DFT results

At the rev-vdW-DF2//r²SCAN+rVV10 level, the reaction PH2* + H* → PH* + H2(g) (elimination from an adsorbed fragment; the group's H leaves with the other site's H) at the two atoms of one dimer (Ge-PH2 and Ge-H) on otherwise hydrogen-covered germanium (001)-(2×1) surface (2.56 nm² cell) (remark: not checked against measurements; its electronic state is in doubt; the path's product lies well above the lowest) shows an activation energy of the reverse reaction starting from the adsorbed products of -0.06 eV.

According to r²SCAN ΔSCF on r²SCAN+rVV10 geometries, a Mn atom (in C7H9Mn; bonded to 5 C, and to 2 O of the surface) of the adsorbed product of the step O-H* + Mn(EtCp)2 → O-Mn(EtCp)* + EtCpH on α-cristobalite SiO2(101) with 4.9 single silanols per nm² (coverage 0.61 per nm²) (remark: not checked against measurements; the free molecule's spin state is unsure; the product may have lower forms; less sure, as electrons probably drifted into a level that the hole pulls down; about the mean of a spin-split line; less sure for a transition metal in a compound) has a core-level Mn 2p3/2 binding-energy shift (relative to Mn bonded to 8 C in gaseous Mn(MeCp)(CO)3) of 0.03 eV and a final-state (screening) part of the Mn 2p3/2 shift (relative to Mn bonded to 8 C in gaseous Mn(MeCp)(CO)3) of 0.97 eV.

According to HSE06 on r²SCAN geometries, an O atom (bonded to 2 In and 2 Zn; 3.40 Å from the defect) at an O vacancy holding one H (charge -1; as H on metal; the missing O was bonded to 1 In and 3 Zn; nearest metals Zn at 1.6 Å, Zn at 1.9 Å, In at 2.1 Å, Zn at 2.5 Å and Zn at 3.1 Å) in amorphous In-Zn oxide (In:Zn = 1:5) (remark: such values missed their lab check; a learned potential made the glass; it may ionize in a larger cell; metals trap two of the electrons, and in HSE06 such forms are almost never as stable as charge +1; the sign means little, as η is near 1) has a C_Q(¹⁷O) of -2.91 MHz.

According to RPBE, a single Co adatom at a B step (with a triangular microfacet) of Mg(0001) (remark: the same calculation in r2SCAN+rVV10 missed its lab check on barriers; the adatom is metastable, as it's lower once it enters or rearranges the surface) has an Ea for hopping on the upper terrace of 0.024 eV, an energy barrier for hops parallel to the step, at its lower edge of 0.242 eV, a step-down diffusion barrier via the hopping mechanism, relative to the upper-edge site of 0.412 eV, an EES (hopping), descent saddle relative to terrace saddle of 0.287 eV, an exchange barrier for interlayer transport down the step, measured from the upper-edge site of 0.000 eV and an ESB for descent by exchange (descent transition state relative to terrace transition state) of -0.125 eV.

At the r²SCAN ΔSCF on r²SCAN+rVV10 geometries level, a C atom (in C2H6Ga; bonded to 3 H and Ga; C-Ga 1.97 Å) of the adsorbed product of the step O-H* + GaMe3 → O-GaMe2* + CH4 on In₂O₃(111) (bixbyite, hydroxylated, bridging OH: 3.4 nm⁻²) (coverage 0.56 per nm²) (remark: not checked against measurements; the product may have lower forms) shows a ΔBE(C 1s) vs. C bonded to 3 H and Ga in GaMe3(g) of -1.33 eV, an initial-state contribution to the C 1s core-level shift relative to C bonded to 3 H and Ga in gaseous GaMe3 of -0.28 eV and a screening (final-state) component of the C 1s XPS shift relative to C bonded to 3 H and Ga in free Ga(CH3)3 molecules of -1.05 eV.

According to DFT-HSE06, N replacing O near the interface between an Al₂O₃ overlayer and Al₀.₂₅Ga₀.₇₅N(0001) (0.7 Å into the amorphous Al2O3 from interface 1, the Ga face, (0001), of Al0.25Ga0.75N against Al2O3, at a site bonded to 2 Al + 1 Ga) (remark: one site in one model; a lower electronic state wasn't relaxed; this method missed its lab check) has an effective correlation energy U for defect charge q = +2 of 0.29 eV.

At the PBEsol on r²SCAN+rVV10 geometries level, perovskite BaZrO₃ with 1 In substituting for Zr and 1 H interstitial per 8 formula units (lowest arrangement found, stress-free, space group Pm, pseudocubic axes a ≤ b ≤ c) (remark: not checked against measurements) shows a mean Born effective charge Z*aa of In of 3.81 e, an average Born effective charge of In along the b axis of 3.47 e, a mean Born effective charge Z*cc of In of 3.91 e, a mean Born effective charge Z*aa of O of -2.84 e, an average Born effective charge of O along the b axis of -2.79 e and a mean Born effective charge Z*cc of O of -2.85 e.

According to r²SCAN+rVV10, Au/Ru(0001) (single adatom, 3% biaxial compression) (remark: not checked against measurements) has a hopping barrier along the easiest diffusion direction of 0.098 eV.

At the rev-vdW-DF2 level, the reaction CH2C(C)CH* → CH2CC* + CH* on Al-terminated RuAl(100) precovered with 1.9 tmm per nm² (1.07 nm² cell, tmm: trimethylenemethane) (remark: not checked against measurements) shows an energy of reaction with all species adsorbed separately of 0.32 eV.

According to r²SCAN molecular dynamics, a recoiling Al atom in AlSb [F-43m] (bonded to 4 Sb, 144-atom cell at 0 K, kicked along [0.27 -0.77 1], 48° from pointing at a bonded neighbour, on a line that passes 1.1 Å from the Al atom 4.2 Å ahead) has a largest single-atom E_kin excluding the struck atom, following a recoil of 6.91 eV of 0.8 eV, a largest single-atom E_kin excluding the struck atom, following a recoil of 8.29 eV of 0.8 eV, a largest single-atom E_kin excluding the struck atom, following a recoil of 9.09 eV of 0.9 eV and a largest single-atom E_kin excluding the struck atom, following a recoil of 9.95 eV of 0.6 eV.

According to PBEsol on HSE06 geometries, substitutional Se neighboring Ni in an interstitial position in elemental silicon (Si) (charge +1, spin 1/2, about Cs symmetry, nucleus: Se with 1 Ni at 2.43 Å and 4 Si at 2.46 to 2.68 Å, part of the defect, 2.49 Å from the atom with the most spin) (remark: probably depends on the cell's size; the isotropic part lacks core polarization; in a test radical the isotropic part was over 25% off the all-electron value) has a Fermi contact hyperfine parameter a of ⁷⁷Se of 1398 MHz and an axial part b of the ⁷⁷Se hyperfine interaction (A∥ = a_iso + 2b) of -4.48 MHz.

According to DFT-PBEsol, the band of the antisymmetric La-O stretch of O bonded to Hf and three La (mixed with the Hf-O stretch of OH bonded to Hf and two La; skeletal bend at La bonded to eight O; one mode per cell) at the reacting site after the step O-H* + HfCl4 → O-HfCl3* + HCl on hydroxylated hexagonal La2O3(0001), with 10.0 OH per nm² (1.2 nm² cell) (remark: such values missed their lab check in r2SCAN+rVV10; one of several forms of this termination; the product may have lower forms) has a harmonic frequency of 409 1/cm.

According to ωB97M-V//ωB97X-D3(BJ), the gas-phase dissociative electron attachment e⁻ + NbCl4(NHtBu) → NbCl3(NHtBu)⁻ + Cl (remark: not checked against measurements) has an Eth (thermochemical, 0 K) of 1.00 eV.

According to rev-vdW-DF2, SiH₂Cl₂* → SiH₂Cl* + Cl* on the Si-terminated TaSi₂(10-12) surface with 7.9 CH₃/nm² preadsorbed (1.53 nm² cell) (remark: this method missed its lab check on clean surfaces' barriers; the surface itself rearranges; an adsorbed state may be short-lived; it may split as it lands; the layer has a lower arrangement that the search missed; the layer rearranges into a higher form than its reference, and a lower one may exist; the barrier may be far too high, as the top wasn't joined to the reactant; no saddle, as the path falls straight to the products; further bonds break past the saddle) has a maximum energy along the proposed reaction path, relative to the adsorbed reactant of 2.18 eV.

At the DFT-HSE06 level, a substitutional Os impurity at the Zr site in monoclinic zirconium oxide (charge -3, spin 1/2, about C1 symmetry, nucleus: O with 1 Os at 1.97 Å and 2 Zr at 2.00 to 2.12 Å, 1.97 Å from the atom with the most spin) (remark: this charge is never the stable one) shows an isotropic hyperfine interaction with the oxygen-17 nucleus of -2.52 MHz, an anisotropic ¹⁷O hyperfine coupling constant b (A∥ = a + 2b) of -10.0 MHz, an oxygen-17 quadrupole coupling constant (QCC) of -2.30 MHz, an asymmetry parameter of the electric-field-gradient (EFG) tensor of 0.50, a Voronoi atomic spin population ρ of 0.071 electrons and a s contribution to the site's PAW-sphere spin magnetisation of 0.001 electrons.

According to DFT-r2SCAN, a Ga atom (bonded to 4 O; to 5 O without the defect; 3.92 Å from the defect) at interstitial H (charge -1; as a hydroxyl; nearest metals Zn at 2.4 Å, Ga at 2.4 Å, Ga at 2.4 Å, Ga at 2.5 Å and Ga at 2.7 Å) in amorphous indium gallium zinc oxide with an atomic ratio of In:Ga:Zn = 1:4:1 (remark: such values missed their lab check; a learned potential made the glass; metals trap two of the electrons, and in HSE06 such forms are almost never as stable as charge +1; includes a lasting rearrangement of the glass; the sign means little, as η is near 1) has a C_Q(⁷¹Ga) of 22.1 MHz and an EFG tensor asymmetry of 0.95.

At the LAK on r²SCAN geometries level, an O atom (bonded to 3 Ga; 2.75 Å from the defect) at an O vacancy holding one H (charge +1; as H on metal; the missing O was bonded to 3 Ga; nearest metals Ga at 1.7 Å, Ga at 1.9 Å, Ga at 2.8 Å, Ga at 2.9 Å and Ga at 3.2 Å) in Ga₂O₃ in the amorphous phase (remark: such values missed their lab check; a learned potential made the glass) shows a C_Q(¹⁷O) of 5.36 MHz.

According to PBEsol on r²SCAN geometries, Au-for-Ni substitution in amorphous Ni₅₀Ta₅₀ (mean over sites) (remark: the same calculation in r2SCAN missed its lab check; a learned potential made the glass; only 2 sites gave a value; sites were chosen for an easy hop of the host's atom) has an Ea(vacancy hop) − Ea(Ni self-hop), from barrier difference minus vacancy binding of -0.19 eV.

According to PBEsol on HSE06 geometries, a substitutional Al impurity at the Hf site neighboring a substitutional Ti impurity at the Hf site in ordered Hf₀.₅Zr₀.₅O₂ [#7] (polar orthorhombic phase, Hf and Zr in alternate (001) planes, charge 0, spin 1/2, about C1 symmetry, nucleus: O with 1 Ti at 1.84 Å, 1 Zr at 2.26 Å and 1 Hf at 2.37 Å, 2.77 Å from the atom with the most spin) (remark: a lower, rearranged state exists) has an isotropic hyperfine interaction with the oxygen-17 nucleus of -5.07 MHz, an anisotropic ¹⁷O hyperfine coupling constant b (A∥ = a + 2b) of -7.49 MHz, an oxygen-17 quadrupole coupling constant (QCC) of 1.54 MHz and a Voronoi atomic spin population ρ of 0.047 electrons.

According to rev-vdW-DF2//r²SCAN+rVV10, the removal of one surface atom as In(g) on bare In₀.₅Ga₀.₅As(110) following chlorine adsorption, 1.4 × 10¹⁴ cm⁻² Cl added (1.46 nm² cell) (remark: not checked against measurements; a rebuilt layer, which a real surface needn't reach; an upper bound; the alloy is an ordered stand-in) has a removal energy of the most easily removed site found, with surface species providing any ligands of 4.26 eV.

At the rev-vdW-DF2 level, SiH₃SiH₂ on the Ni/Si-terminated (111) surface of NiSi at an initial Cl coverage of 6.9 atoms nm⁻² (1.16 nm² cell) (remark: this method missed its lab check on clean surfaces) shows a reaction energy of formation from gaseous SiH₄ and gaseous H₂ of -0.64 eV and a ΔΔE_ads vs. clean surface (positive = weaker binding) of 0.35 eV.

According to r²SCAN on r²SCAN+rVV10 geometries, the reaction Si-O + HBr → Si-Br + H-O of one molecule with one Si-O bond in FSG dielectric (SiOF) with [F] = 7 at.% (Si₃₆F₈O₆₈) (at one 1.62 Å bond picked for a low transition state, with the attacked Si bonded to 1 F and 3 O, and the leaving O to 2 Si at an angle of 122° to the bond) (remark: barely checked against measurements; the glass is a bond-switching model; probably about 0.2 eV too low, to judge by coupled cluster on molecules; the attacked bond doesn't fully break) has a transition-state energy relative to the gas-phase molecule and pristine glass of 1.28 eV and a ΔE‡ relative to the molecule's lowest minimum beside the bond of 0.93 eV.

At the DFT-PBEsol level, the band of the Ge-H stretch of GeH bonded to three Si (one mode per cell) at the reacting site after the step O-H* + SiMe3(NMe2) → O-SiMe3* + HNMe2 on Si₀.₅Ge₀.₅(100), with OH on each dimer's Si and H on its Ge, on alternate sides of the row (1.2 nm² cell) (remark: not checked against measurements; one random arrangement of the alloy; the product may have lower forms; rough, from few k-points) shows an IR band intensity per simulation cell (sum over both field directions parallel to the surface) of 37 km/mol.

At the rev-vdW-DF2 level, an ordered monolayer of the phosphonic acid C12H27O3P (R-PO(OH)2 → RPO3* + H2, R = dodecyl) on bare Ni(111) (3.21 molecules per nm², 1 per cell) (remark: this kind of calculation missed its lab check; such changes were mostly too negative) shows a coating-induced work function change of -0.93 eV.